First-principles data

an isolated pair of neutral He and Br atoms, lowest electronic state found, relative to the separate atoms; scalar-relativistic CCSD(T) (remark: not checked against measurements); interaction energy at a separation of 0.7 Å: 62.23 eV; interaction energy at a separation of 0.8 Å: 38.58 eV; interaction energy at a separation of 0.9 Å: 25.20 eV; interaction energy at a separation of 1 Å: 17.33 eV; interaction energy at a separation of 1.1 Å: 12.10 eV; interaction energy at a separation of 1.2 Å: 8.560 eV
an isolated pair of neutral H and La atoms, lowest electronic state found, relative to the separate atoms; scalar-relativistic MP2 (remark: not checked against measurements); interaction energy at a separation of 0.8 Å: 34.19 eV; interaction energy at a separation of 0.9 Å: 21.18 eV; interaction energy at a separation of 1 Å: 12.97 eV; interaction energy at a separation of 1.1 Å: 7.679 eV; interaction energy at a separation of 1.2 Å: 4.178 eV; interaction energy at a separation of 1.3 Å: 1.802 eV
Zn + La system (two neutral atoms in free space), lowest-energy state found, with respect to the isolated atoms; scalar-relativistic LDA (remark: not checked against measurements); interaction energy at a separation of 2.2 Å: 0.510 eV; interaction energy at a separation of 2.4 Å: -0.368 eV; interaction energy at a separation of 2.6 Å: -0.712 eV
S + Zn system (two neutral atoms in free space), lowest-energy state found, with respect to the isolated atoms; scalar-relativistic r²SCAN (remark: not checked against measurements); interaction energy at a separation of 1.8 Å: -0.953 eV; interaction energy at a separation of 2 Å: -1.591 eV
H + Na system (two neutral atoms in free space), lowest-energy state found, with respect to the isolated atoms; scalar-relativistic CCSD(T) (remark: not checked against measurements); interaction energy at a separation of 0.05 Å: 2338.1 eV; interaction energy at a separation of 0.07 Å: 1510.1 eV; interaction energy at a separation of 0.1 Å: 919.4 eV; interaction energy at a separation of 0.125 Å: 656.4 eV; interaction energy at a separation of 0.15 Å: 487.5 eV; interaction energy at a separation of 0.2 Å: 288.7 eV
an isolated pair of neutral Cr and Fe atoms, lowest electronic state found, relative to the separate atoms; scalar-relativistic r²SCAN (remark: not checked against measurements); interaction energy at a separation of 0.5 Å: 1073.9 eV; interaction energy at a separation of 0.6 Å: 536.6 eV; interaction energy at a separation of 0.7 Å: 284.9 eV; interaction energy at a separation of 0.8 Å: 160.1 eV; interaction energy at a separation of 0.9 Å: 91.93 eV; interaction energy at a separation of 1 Å: 52.25 eV
free pair of neutral beryllium atoms, lowest-energy state found, with respect to the isolated atoms; scalar-relativistic LDA (remark: not checked against measurements); interaction energy at a separation of 0.25 Å: 327.1 eV; interaction energy at a separation of 0.3 Å: 226.9 eV; interaction energy at a separation of 0.35 Å: 161.4 eV; interaction energy at a separation of 0.4 Å: 117.5 eV; interaction energy at a separation of 0.45 Å: 87.41 eV; interaction energy at a separation of 0.5 Å: 66.56 eV
an isolated pair of neutral Kr and W atoms, lowest electronic state found, relative to the separate atoms; scalar-relativistic Hartree-Fock (remark: not checked against measurements; lacks spin-orbit coupling, which matters here); interaction energy at a separation of 1.8 Å: 11.51 eV; interaction energy at a separation of 2 Å: 5.764 eV; interaction energy at a separation of 2.2 Å: 2.982 eV; interaction energy at a separation of 2.4 Å: 1.641 eV; interaction energy at a separation of 2.6 Å: 0.970 eV; interaction energy at a separation of 2.8 Å: 0.608 eV
B + Cr system (two neutral atoms in free space), lowest-energy state found, with respect to the isolated atoms; scalar-relativistic PBE0 (remark: not checked against measurements); interaction energy at a separation of 0.1 Å: 8766.8 eV; interaction energy at a separation of 0.125 Å: 6148.2 eV; interaction energy at a separation of 0.15 Å: 4524.2 eV; interaction energy at a separation of 0.2 Å: 2649.2 eV; interaction energy at a separation of 0.25 Å: 1650.6 eV; interaction energy at a separation of 0.3 Å: 1081.6 eV
H + Al system (two neutral atoms in free space), lowest-energy state found, with respect to the isolated atoms; scalar-relativistic MP2 (remark: not checked against measurements); interaction energy at a separation of 0.25 Å: 216.4 eV; interaction energy at a separation of 0.3 Å: 149.1 eV; interaction energy at a separation of 0.35 Å: 108.5 eV; interaction energy at a separation of 0.4 Å: 82.38 eV; interaction energy at a separation of 0.45 Å: 64.56 eV; interaction energy at a separation of 0.5 Å: 51.59 eV
an isolated pair of neutral Mn and La atoms, lowest electronic state found, relative to the separate atoms; scalar-relativistic MP2 (remark: not checked against measurements); interaction energy at a separation of 0.4 Å: 4097.4 eV; interaction energy at a separation of 0.45 Å: 2915.6 eV; interaction energy at a separation of 0.5 Å: 2077.8 eV; interaction energy at a separation of 0.6 Å: 1117.7 eV; interaction energy at a separation of 0.7 Å: 650.3 eV; interaction energy at a separation of 0.8 Å: 389.2 eV
Kr + Rh system (two neutral atoms in free space), lowest-energy state found, with respect to the isolated atoms; scalar-relativistic LDA (remark: not checked against measurements); interaction energy at a separation of 0.3 Å: 9853.8 eV; interaction energy at a separation of 0.35 Å: 6623.5 eV; interaction energy at a separation of 0.4 Å: 4688.9 eV; interaction energy at a separation of 0.45 Å: 3331.7 eV; interaction energy at a separation of 0.5 Å: 2375.4 eV; interaction energy at a separation of 0.6 Å: 1307.4 eV
an isolated pair of neutral He and Sn atoms, lowest electronic state found, relative to the separate atoms; scalar-relativistic ωB97M-V (remark: not checked against measurements); interaction energy at a separation of 0.35 Å: 604.3 eV; interaction energy at a separation of 0.4 Å: 427.6 eV; interaction energy at a separation of 0.45 Å: 311.1 eV; interaction energy at a separation of 0.5 Å: 232.6 eV; interaction energy at a separation of 0.6 Å: 139.0 eV; interaction energy at a separation of 0.7 Å: 87.56 eV
Ir + Au system (two neutral atoms in free space), lowest-energy state found, with respect to the isolated atoms; scalar-relativistic MP2 (remark: not checked against measurements; lacks spin-orbit coupling, which matters here; less sure, as one determinant describes the pair poorly); interaction energy at a separation of 1.6 Å: 19.75 eV; interaction energy at a separation of 1.8 Å: 6.244 eV
Be + Sc system (two neutral atoms in free space), lowest-energy state found, with respect to the isolated atoms; scalar-relativistic MP2 (remark: not checked against measurements); interaction energy at a separation of 0.7 Å: 96.38 eV; interaction energy at a separation of 0.8 Å: 60.53 eV; interaction energy at a separation of 0.9 Å: 37.84 eV; interaction energy at a separation of 1 Å: 23.99 eV; interaction energy at a separation of 1.1 Å: 15.74 eV; interaction energy at a separation of 1.2 Å: 11.03 eV
an isolated pair of neutral Ni and Zr atoms, lowest electronic state found, relative to the separate atoms; scalar-relativistic CCSD(T) (remark: not checked against measurements); interaction energy at a separation of 0.3 Å: 7333.4 eV; interaction energy at a separation of 0.35 Å: 4892.1 eV; interaction energy at a separation of 0.4 Å: 3412.6 eV; interaction energy at a separation of 0.45 Å: 2435.0 eV; interaction energy at a separation of 0.5 Å: 1775.2 eV; interaction energy at a separation of 0.6 Å: 997.8 eV
Kr + Ba system (two neutral atoms in free space), lowest-energy state found, with respect to the isolated atoms; scalar-relativistic LDA (remark: not checked against measurements); interaction energy at a separation of 0.8 Å: 593.8 eV; interaction energy at a separation of 0.9 Å: 381.0 eV; interaction energy at a separation of 1 Å: 256.5 eV; interaction energy at a separation of 1.1 Å: 178.2 eV; interaction energy at a separation of 1.2 Å: 125.9 eV; interaction energy at a separation of 1.3 Å: 89.30 eV
Xe + W system (two neutral atoms in free space), lowest-energy state found, with respect to the isolated atoms; scalar-relativistic r²SCAN (remark: not checked against measurements; lacks spin-orbit coupling, which matters here); interaction energy at a separation of 2 Å: 6.616 eV; interaction energy at a separation of 2.2 Å: 3.268 eV; interaction energy at a separation of 2.4 Å: 1.454 eV; interaction energy at a separation of 2.6 Å: 0.621 eV; interaction energy at a separation of 2.8 Å: 0.242 eV; interaction energy at a separation of 3 Å: 0.072 eV
Cu + Xe system (two neutral atoms in free space), lowest-energy state found, with respect to the isolated atoms; scalar-relativistic Hartree-Fock (remark: not checked against measurements); interaction energy at a separation of 1.3 Å: 45.05 eV; interaction energy at a separation of 1.4 Å: 30.14 eV; interaction energy at a separation of 1.5 Å: 20.38 eV; interaction energy at a separation of 1.6 Å: 13.90 eV; interaction energy at a separation of 1.8 Å: 6.647 eV; interaction energy at a separation of 2 Å: 3.383 eV
Cl + I system (two neutral atoms in free space), lowest-energy state found, with respect to the isolated atoms; scalar-relativistic r²SCAN (remark: not checked against measurements); interaction energy at a separation of 0.6 Å: 959.1 eV; interaction energy at a separation of 0.7 Å: 575.8 eV; interaction energy at a separation of 0.8 Å: 363.9 eV; interaction energy at a separation of 0.9 Å: 242.3 eV; interaction energy at a separation of 1 Å: 164.1 eV; interaction energy at a separation of 1.1 Å: 111.9 eV
N + Rb system (two neutral atoms in free space), lowest-energy state found, with respect to the isolated atoms; scalar-relativistic PBE0 (remark: not checked against measurements); interaction energy at a separation of 1 Å: 42.78 eV; interaction energy at a separation of 1.1 Å: 25.43 eV; interaction energy at a separation of 1.2 Å: 15.29 eV; interaction energy at a separation of 1.3 Å: 9.372 eV; interaction energy at a separation of 1.4 Å: 5.890 eV; interaction energy at a separation of 1.5 Å: 3.812 eV
Kr + I system (two neutral atoms in free space), lowest-energy state found, with respect to the isolated atoms; scalar-relativistic ωB97M-V (remark: not checked against measurements); interaction energy at a separation of 3.5 Å: -0.025 eV
an isolated pair of neutral Na and Ru atoms, lowest electronic state found, relative to the separate atoms; scalar-relativistic PBE0 (remark: not checked against measurements); interaction energy at a separation of 1.1 Å: 53.43 eV; interaction energy at a separation of 1.2 Å: 34.69 eV; interaction energy at a separation of 1.3 Å: 22.18 eV; interaction energy at a separation of 1.4 Å: 14.36 eV; interaction energy at a separation of 1.5 Å: 9.524 eV; interaction energy at a separation of 1.6 Å: 6.508 eV
Ne + Kr system (two neutral atoms in free space), lowest-energy state found, with respect to the isolated atoms; scalar-relativistic ωB97M-V (remark: the same calculation in r2SCAN missed its lab check on noble gases' repulsion below 80 eV); interaction energy at a separation of 2.8 Å: 0.076 eV; interaction energy at a separation of 3 Å: 0.025 eV
an isolated pair of neutral Ni and Ge atoms, lowest electronic state found, relative to the separate atoms; scalar-relativistic CCSD(T) (remark: not checked against measurements); interaction energy at a separation of 0.25 Å: 9279.0 eV; interaction energy at a separation of 0.7 Å: 452.8 eV; interaction energy at a separation of 0.8 Å: 268.4 eV; interaction energy at a separation of 0.9 Å: 161.3 eV; interaction energy at a separation of 1.1 Å: 56.74 eV; interaction energy at a separation of 1.2 Å: 33.86 eV
Ga + I system (two neutral atoms in free space), lowest-energy state found, with respect to the isolated atoms; scalar-relativistic LDA (remark: not checked against measurements); interaction energy at a separation of 0.3 Å: 9816.9 eV; interaction energy at a separation of 0.35 Å: 6617.6 eV; interaction energy at a separation of 0.4 Å: 4664.7 eV; interaction energy at a separation of 0.45 Å: 3286.3 eV; interaction energy at a separation of 0.5 Å: 2356.1 eV; interaction energy at a separation of 0.6 Å: 1309.5 eV
Ar + Ge system (two neutral atoms in free space), lowest-energy state found, with respect to the isolated atoms; scalar-relativistic CCSD(T) (remark: not checked against measurements); interaction energy at a separation of 0.4 Å: 2065.9 eV; interaction energy at a separation of 0.45 Å: 1525.8 eV; interaction energy at a separation of 0.5 Å: 1125.8 eV; interaction energy at a separation of 0.6 Å: 608.6 eV; interaction energy at a separation of 0.7 Å: 356.4 eV; interaction energy at a separation of 0.8 Å: 224.9 eV
an isolated pair of neutral S and Cl atoms, lowest electronic state found, relative to the separate atoms; scalar-relativistic ωB97M-V (remark: not checked against measurements); interaction energy at a separation of 0.15 Å: 9748.1 eV; interaction energy at a separation of 0.2 Å: 5608.0 eV; interaction energy at a separation of 0.25 Å: 3534.5 eV; interaction energy at a separation of 0.3 Å: 2415.2 eV; interaction energy at a separation of 0.35 Å: 1751.8 eV; interaction energy at a separation of 0.4 Å: 1247.5 eV
Be + V system (two neutral atoms in free space), lowest-energy state found, with respect to the isolated atoms; scalar-relativistic LDA (remark: not checked against measurements); interaction energy at a separation of 1.3 Å: 4.575 eV; interaction energy at a separation of 1.4 Å: 3.029 eV; interaction energy at a separation of 1.5 Å: 1.794 eV; interaction energy at a separation of 1.6 Å: 0.712 eV; interaction energy at a separation of 1.8 Å: -0.680 eV; interaction energy at a separation of 2 Å: -1.307 eV
an isolated pair of neutral F and Co atoms, lowest electronic state found, relative to the separate atoms; scalar-relativistic Hartree-Fock (remark: not checked against measurements); interaction energy at a separation of 0.9 Å: 54.26 eV; interaction energy at a separation of 1 Å: 33.00 eV; interaction energy at a separation of 1.1 Å: 19.44 eV; interaction energy at a separation of 1.2 Å: 10.67 eV; interaction energy at a separation of 1.3 Å: 4.915 eV; interaction energy at a separation of 1.4 Å: 1.205 eV
W + Re system (two neutral atoms in free space), lowest-energy state found, with respect to the isolated atoms; scalar-relativistic Hartree-Fock (remark: not checked against measurements; lacks spin-orbit coupling, which matters here); interaction energy at a separation of 1.8 Å: 6.280 eV; interaction energy at a separation of 2 Å: 2.767 eV
Ar + Rh system (two neutral atoms in free space), lowest-energy state found, with respect to the isolated atoms; scalar-relativistic CCSD(T) (remark: not checked against measurements); interaction energy at a separation of 2.2 Å: 0.351 eV; interaction energy at a separation of 2.6 Å: 0.204 eV; interaction energy at a separation of 2.8 Å: 0.094 eV; interaction energy at a separation of 3 Å: 0.040 eV